DFT results

When interstitial O near the Al$_2$O$_3$/GaN(0001) interface (2.2 Å into the GaN from interface 1, the Ga face, (0001), of GaN against Al2O3, bonded to 4 Ga at charge +2, bonded to 3 Ga at charge -2) is calculated with HSE06 hybrid DFT (remark: one site in one model), the total spin moment in charge state -2 is 0.00 Bohr magnetons, the d(O–Ga), shortest bond of the O atom, q = -2 is 1.875 Å and the IAO charge of the O atom, charge state -2 is -0.84 e. We ran ωB97M-V//r2SCAN+rVV10 on Ta(NtBu)(NEt2)3 adsorbed on Si(100)-(2×1), with one NH2 and one H on each dimer, and every NH2 on the same side of the row (coverage 0.42 per nm², intact) (remark: not checked against measurements) and found that its adsorption energy, defined as E(adsorbate/surface) − E(surface) − E(free adsorbate) is -0.98 eV. We ran harmonic transition-state theory on r2SCAN+rVV10//rev-vdW-DF2 on CH$_3$CH$_2$OH* dissociation to CH$_3$CHOH* + H* on I/Mo(110) with 5.3 I atoms/nm² (1.12 nm² cell) (remark: the same calculation in rev-vdW-DF2 missed its lab check on clean surfaces' barriers; the barrier may be too high, as the path starts above the reactants' lowest state) and found that its log10 of the probability of reaction per impinging gas molecule at 300 °C, provided the layer does not block it is -4.5. When the aqueous conversion of [Bi(NO3)2(H2O)4]⁺ (distorted dodecahedral, singlet, ligand bound by 4 O) to [Bi(NO3)2(H2O)5]⁺ (dodecahedral, singlet, ligand bound by 3 O) (balanced by liquid water; ligand, in any protonation state: nitrate) is calculated with r2SCAN-D4/SMD//B3LYP-D4 with no outer waters (remark: not checked against measurements), the standard Gibbs energy change at 25 °C is 4.1 kJ/mol. When a Zr$_{Si}$-Li$_{i}$ pair in alpha-quartz SiO$_2$ (charge 0, spin 1/2, about C2 symmetry, nucleus: Si with 4 O at 1.59 to 1.62 Å, 3.2 Å from the atom with the most spin, mean of 2 alike) is calculated with HSE06 hybrid DFT (remark: the isotropic part lacks core polarization), the ²⁹Si A-tensor principal component of least magnitude is -2.49 MHz, the ²⁹Si principal hyperfine coupling constant (intermediate in magnitude) is -2.94 MHz and the ²⁹Si principal hyperfine coupling constant of largest magnitude is -3.87 MHz. When a Pt$_{Ba}$ center in tetragonal BaTiO$_3$ [P4mm] is calculated with DD-RSH-CAM (remark: the perfect host is probably unstable at 0 K; a further charge may be stable), the maximum stable charge state, q$_{max}$ is 6 e and the lowest thermodynamically stable charge state is 0.00 e. When a parallel bilayer of GaSe-type AlTe in AbbA BccB stacking (sites lettered from the bottom, anions in capitals) is calculated with HSE06 on r2SCAN+rVV10 geometries (remark: not checked against measurements), the calculated electronic band gap is 2.00 eV. We ran r2SCAN meta-GGA on Te-site-doped CdTe (F-43m) with 2.3×10²⁰ P atoms per cm³ (1.56% of that sublattice) (periodic array of neutral dopants, at the undoped r2SCAN+rVV10 lattice, no spin-orbit coupling) (remark: not checked against measurements) and found that its E$_{VBM}$ − E$_F$ is 0.077 eV and its E$_C$ − E$_F$ is 1.263 eV. When an In$_{La}$ center in rhombohedral perovskite LaAlO$_3$ is calculated with r2SCAN with HSE06 band edges (remark: such peaks were too low in GaN), the peak photon energy emitted if hole capture by the -2 charge state is radiative is 2.63 eV. We ran BEEF-vdW on rev-vdW-DF2 geometries on an ordered monolayer of the phosphonic acid C8H19O3P (R-PO(OH)2 → RPO3H* + H*, R = octyl, H* on a surface anion) on bare RuO2(110) (2.55 molecules per nm², 1 per cell) (remark: not checked against measurements; r2SCAN+rVV10's magnetism here may be an artefact) and found that its φ (uncoated substrate) is 5.78 eV. When Mg at the coherent Ir(111)/Ru(0001) interface (one solute atom per 0.77 nm², matched at 1:1 surface cells, rotated by 0°, Ru strained by 0.5% and 0.5%) is calculated with DFT (PBEsol) (remark: the same calculation in r2SCAN missed its lab check; an idealized interface, with no sites tried inside the Ru; the conductor would break within itself first), the solute-induced change in the work of separation per solute atom in the Rice-Wang model, solute on the Ru side after fracture (negative = embrittling) is -0.30 eV. We ran PBEsol ΔSCF on r2SCAN geometries on a Ca$_{Ga}$-F$_{i}$ pair in wurtzite GaN [P6$_3$mc] (charge -2, atom: N with 3 Ga at 1.86 to 1.92 Å and 1 Ca at 2.29 Å, 2.3 Å from the defect) (remark: such values missed their lab check) and found that its N 1s XPS chemical shift relative to the defect-free host is -1.91 eV. When a vacancy of Se in zinc-blende ZnSe [F-43m] (net spin 0 μB at charge +2 and 1 μB at charge +1) is calculated with HISS (remark: one charge is never the lowest (negative U); such values missed their lab check), the reorganization energy in charge state +2, from the optimized geometry of charge state +1 is 1.07 eV. When an O atom (neighbours Ga at 1.86 Å (which has 4 O), In at 2.08 Å (6 O), In at 2.20 Å (6 O); 2.85 Å from the defect) at an O vacancy holding one H (charge -1; as H on metal; the missing O was bonded to 1 In, 1 Ga and 2 Zn; nearest metals Ga at 2.0 Å, Zn at 2.1 Å, Zn at 2.1 Å, In at 2.5 Å and Ga at 3.3 Å) in amorphous phase of In-Ga-Zn-O with 3:1:2 cation stoichiometry is calculated with HSE06 on r2SCAN geometries (remark: such values missed their lab check; a learned potential made the glass; it may ionize in a larger cell; metals trap two of the electrons, and in HSE06 such forms are almost never as stable as charge +1), the ¹⁷O QCC (C_Q) is -4.59 MHz and the electric field gradient asymmetry parameter is 0.69. When a surface F atom (bonded to Al; accepting an H bond from O; level with the adsorbate-free surface's top heavy atom) beside intact adsorbed acetic acid on partially F-terminated AlN(0001) (three F to every four top Al atoms) (coverage 1.00 per nm²) is calculated with r2SCAN ΔSCF on r2SCAN+rVV10 geometries (remark: its lab check passed, but had no case like this; the slab has an unscreened polarization field; the slab's own field lowers the top's lines by roughly 0.55 eV against the substrate's; a bond of the surface opens), the F 1s core-level binding energy (CLBE, from the surface's pre-adsorption vacuum level, aligned to one measured peak) is 691.62 eV. We ran r2SCAN on HSE06 geometries on In on Ge's site next to S on Ge's site in diamond-cubic Ge [Fd-3m] (at the measured lattice, charge 0, spin 1/2, about C3v symmetry, nucleus: Ge with 3 Ge at 2.45 Å and 1 S at 2.47 Å, with the most spin, mean of 3 alike) (remark: the cell is far too small for this state; sensitive to the k-mesh) and found that its N↑ − N↓ in the atom's Voronoi cell is 0.121 electrons.